First-principles data

| crystal | symmetry | case | theory | result |
|---|---|---|---|---|
| SnZrV2Se8 | P2/m | at 1 GPa | OFR2 | density of states within about 0.4 eV of the Fermi level 0.521 states/eV per atom; spin polarisation near the Fermi level 62.62 %; largest spin moment on one atom 1.342 μB |
| La₂ScTe | Cmme | on the lattice of La2BiTe | GGA-PBEsol | density of states within about 0.4 eV of the Fermi level 1.565 states/eV per atom |
| YCoNi₃Sn₆ | Cm | -3% biaxial strain in the (001) plane, other dimensions held | BLYP | density of states within about 0.4 eV of the Fermi level 0.551 states/eV per atom |
| Ag₈Al₃Ga₃ | Pm | Pm order with 58% unlike pairs | GGA-PBEsol | density of states within about 0.4 eV of the Fermi level 0.287 states/eV per atom; energy relative to the Pm order with 67% unlike pairs 0.293 meV/atom |